First-principles data

According to DFT (r2SCAN), Ba2SrMgS4 [P2/m] has a crystal density of 3.868 g/cm3, a mean nearest-neighbor separation of 2.930 Å, a lattice parameter a of 7.381 Å, a cell length b of 4.276 Å, a lattice parameter c of 7.422 Å and a conventional unit cell angle β of 109.3 degrees.

According to DFT (r2SCAN), tetragonal CaMgZnSi2 [I-4m2] has an E_f of -0.3 eV atom⁻¹.

According to DFT (r2SCAN), tetragonal BaPdSiGe2 [I4mm] ((001) biaxial strain, ε = +0.75%) has a volume per atom of 21 Å^3/atom.

At the HSE12 level, orthorhombic Rh5PtAl6 [Cmmm] shows a density of electronic states g(E) within roughly 0.4 eV on either side of the Fermi level of 0.197 states/eV per atom.

According to GW (G0W0@HSE06), trigonal HfSn2PtS8 [P3m1] ((0001) biaxial strain, ε = +3.6%) has a calculated direct gap Eg,dir of 2.236 eV and a median optical transition energy of 5.429 eV.

According to hybrid DFT (HSE06), orthorhombic TiNbRh6Tl4 [Cmmm] has a volume per atom of 17 Å^3/atom.

According to MACE-MPA-0 (machine-learned potential), cubic TiRuFeGe [F-43m] (remark: without LO-TO splitting) has an ω_max(Γ) of 254 cm-1.

At the hybrid DFT (HSE06) level, orthorhombic Ir3Fe3Cu2 [Cmmm] ((001) biaxial strain, ε = -3.6%) (remark: doubtful) shows an E_strained − E_unstrained of 40.74 meV/atom and a direction-averaged in-plane stress σip (positive for tension) of -14.74 GPa.

According to hybrid DFT (HSE06), rhombohedral LiCo2IO6 [R3] ((10-10) biaxial strain, ε = +1.5%) has a volume per atom of 10 Å^3/atom.

According to PET-OMat-S (machine-learned potential), orthorhombic NbV3Ge8 [Immm] has a wavenumber of the lowest-lying optical phonon at the Brillouin zone centre (negative if imaginary) of 107.1 cm-1.

According to BLYP, tetragonal Ta2PdSb3 [P-4m2] has an incompressibility of 110 GPa.

According to MACE-MPA-0 (machine-learned potential), rhombohedral Gd2C [R-3m] has a volume per atom of 24 Å^3/atom.